Compound  System  Theory  Remark  Ru 3d5/2 BE (vs. E_F, one-point calibration to experiment) [eV]  E_B(Ru 3d5/2) − E_B(substrate Ru 3d5/2) [eV]  Ru 3d5/2 XPS shift due to initial-state effects, measured from the substrate's own peak [eV]  ΔBE_final(Ru 3d5/2) vs. substrate peak [eV]
Ru(0001), with a full layer of H in fcc hollows  surface Ru atom (bonded to 2 H and 9 Ru, and to Si of the adsorbate; level with the adsorbate-free surface's top heavy atom) beside intact adsorbed SiH3, coverage 0.99 per nm²  r2SCAN ΔSCF on r2SCAN+rVV10 geometries  its lab check passed, but had no case like this; a bond of the surface opens  279.69  -0.31  -0.22  -0.09